DFT results

formula & symmetry & theory & result \\
\hline
Zr$_{5}$Ge$_{2}$Bi$_{2}$ & Cmce & DFT (r2SCAN) & mean Bader atomic volume of zirconium 16.7 Å^3; mean Bader atomic volume of germanium 23.8 Å^3; mean Bader atomic volume of bismuth 34.0 Å^3 \\
SrNiZn & C2/m & DFT (r2SCAN) & mean Bader atomic volume of strontium 20.5 Å^3; mean Bader atomic volume of nickel 21.1 Å^3; mean Bader atomic volume of zinc 22.9 Å^3 \\
CdInSnBr$_{5}$ & C2/c & r²SCAN+rVV10 & mean Bader atomic volume of cadmium 21.4 Å^3; mean Bader atomic volume of indium 33.5 Å^3; mean Bader atomic volume of tin 23.8 Å^3; mean Bader atomic volume of bromine 40.1 Å^3 \\
RbTlPbF$_{6}$ & P312 & DFT (r2SCAN) & mean Bader atomic volume of rubidium 28.3 Å^3; mean Bader atomic volume of thallium 15.6 Å^3; mean Bader atomic volume of lead 23.4 Å^3; mean Bader atomic volume of fluorine 18.6 Å^3 \\
Sr$_{2}$GaSbAs & P2$_{1}$/m & r²SCAN+rVV10 & mean Bader atomic volume of strontium 21.4 Å^3; mean Bader atomic volume of gallium 25.0 Å^3; mean Bader atomic volume of antimony 48.7 Å^3; mean Bader atomic volume of arsenic 38.0 Å^3 \\
BaPdF5 & P-1 & DFT (r2SCAN) & mean Bader atomic volume of barium 23.2 Å^3; mean Bader atomic volume of palladium 13.5 Å^3; mean Bader atomic volume of fluorine 13.4 Å^3 \\
BaNbS$_{4}$ & C2/c & r²SCAN+rVV10 & mean Bader atomic volume of barium 26.6 Å^3; mean Bader atomic volume of niobium 12.9 Å^3; mean Bader atomic volume of sulfur 27.9 Å^3 \\
Li$_{2}$TiF$_{6}$ (lithium hexafluorotitanate) & P4$_{2}$/mnm & DFT (r2SCAN) & mean Bader atomic volume of lithium 3.0 Å^3; mean Bader atomic volume of titanium 6.5 Å^3; mean Bader atomic volume of fluorine 13.7 Å^3 \\